Computed values

TaV2C2 in R-3m was studied in PET-OMAD-S (machine-learned potential), where its energy of formation equals -0.58 eV per atom.

Within r2SCAN, VMnF6 in R-3 (remark: not the ground state) is found to have an energy of formation of -3.05 eV per atom.

Within HSE06, Sr3AsClBr2 in P4/mmm is found to have an energy of formation of -2.10 eV per atom.

monoclinic zirconium oxide in P21/c was studied in r2SCAN+D3(BJ) (remark: doubtful: it includes the strain energy of another functional's geometry), where its energy of formation equals -3.78 eV per atom. As measured, it has a formation enthalpy of -1100.6 kJ/mol (baddeleyite).

Ta2NbN3 in Amm2 was studied in r2SCAN, where its energy of formation equals -1.34 eV per atom.

Within r2SCAN, Mg2HgN2 in C2/m is found to have an energy of formation of -0.33 eV per atom.

TaRuCoZn in F-43m was studied in r2SCAN, where its energy of formation equals -0.29 eV per atom.

AuAg in P-6m2 was studied in RPA@r2SCAN, where its energy of formation equals -0.05 eV per atom. When Ag0.5Au0.5 (alloy, Fm-3m) is measured, the formation enthalpy is -0.95 kcal/mol (solid solution).